DFT results

Formula & Space group & Functional & Remark & Result \\
\hline
AlGa2InAsSb3 & Cm & PBEsol & doubtful: the gap is so narrow that the bands may be inverted & hole mass (harmonic mean over directions) 0.048 m_e \\
PbTlTeI & R3m & MGGAC & - & hole mass (harmonic mean over directions) 0.339 m_e \\
VLiNa2S2Se2 & P2 & PBEsol & doubtful & hole mass (harmonic mean over directions) 3.976 m_e \\
Cd5S2Se2Te & I-4m2 & HSE06 & doubtful & hole mass (harmonic mean over directions) 0.338 m_e \\
Mg2AuGaSe4 & I-42m & r2SCAN & doubtful & hole mass (harmonic mean over directions) 0.566 m_e \\
InCsH4 & F-43m & LDA & - & hole mass (harmonic mean over directions) 0.859 m_e; shear modulus (Hill average) 6.92 GPa; Young's modulus (Hill average) 17.32 GPa; elastic constant C11 30.78 GPa; elastic constant C12 2.00 GPa \\
InLiNa4O4 & C2 & HSE06 & doubtful & hole mass (harmonic mean over directions) 1.656 m_e \\
Hf3S4Se2 & P31m & rVV10 & - & hole mass (harmonic mean over directions) 0.634 m_e; shear modulus (Hill average) 24.31 GPa; Young's modulus (Hill average) 60.05 GPa; elastic constant C11 128.2 GPa; elastic constant C12 25.90 GPa; elastic constant C13 10.82 GPa \\